DFT results

Within r²SCAN+rVV10, a polar Pca2_1 Hf0.5Zr0.5O2(001) slab between the (110) faces of two molybdenum electrodes shorted together (8 cation planes thick, ordered alloy, bcc Mo strained to fit the film, abrupt single-domain model, polarization counted from cubic fluorite, polarized from bottom to top, with one O vacancy between cation planes 3 and 4 from the bottom, on a site that is threefold in the bulk, one per 79 Å², neutral cell) (remark: not checked against measurements; the defect is spread over several sites; includes a change in the film far from the defect) is found to have a defect formation energy of the vacancy (chemical potential from O2 at 0 K, no correction applied) of 6.28 eV.